{"formula": "CuNTi3", "sg": "#63", "case": "neutral N vacancy defect", "xc": "r2SCAN with the RPA's correction", "RPA-corrected nitrogen vacancy formation energy [eV]": 4.40}
{"formula": "MgTa2N3", "sg": "P63/mcm", "case": "neutral N vacancy", "xc": "r2SCAN with the RPA's correction", "RPA-corrected nitrogen vacancy formation energy [eV]": 4.07}
{"formula": "Hf3N4Y", "sg": "#12", "case": "neutral N vacancy defect", "xc": "r2SCAN with the RPA's correction", "RPA-corrected nitrogen vacancy formation energy [eV]": 3.71}
{"formula": "N3ScTi2", "sg": "#71", "case": "neutral N vacancy defect", "xc": "r2SCAN with the RPA's correction", "RPA-corrected nitrogen vacancy formation energy [eV]": 3.35}
{"formula": "wurtsalt N2ZnZr", "case": "neutral N vacancy defect", "xc": "r2SCAN with the RPA's correction", "RPA-corrected nitrogen vacancy formation energy [eV]": 3.34}
{"formula": "N4TaTi3", "sg": "#221", "case": "neutral N vacancy defect", "xc": "r2SCAN with the RPA's correction", "RPA-corrected nitrogen vacancy formation energy [eV]": 2.63}
{"formula": "N2NaTa", "sg": "#166", "case": "neutral N vacancy defect", "xc": "r2SCAN with the RPA's correction", "RPA-corrected nitrogen vacancy formation energy [eV]": 3.10}
{"formula": "HfN2Zn", "sg": "#156", "case": "neutral N vacancy defect", "xc": "r2SCAN with the RPA's correction", "RPA-corrected nitrogen vacancy formation energy [eV]": 3.60}
{"formula": "MgZrN2", "sg": "I41/amd", "case": "neutral N vacancy", "xc": "r2SCAN with the RPA's correction", "RPA-corrected nitrogen vacancy formation energy [eV]": 3.18}
{"formula": "N2YZr", "sg": "#166", "case": "neutral N vacancy defect", "xc": "r2SCAN with the RPA's correction", "RPA-corrected nitrogen vacancy formation energy [eV]": 4.09}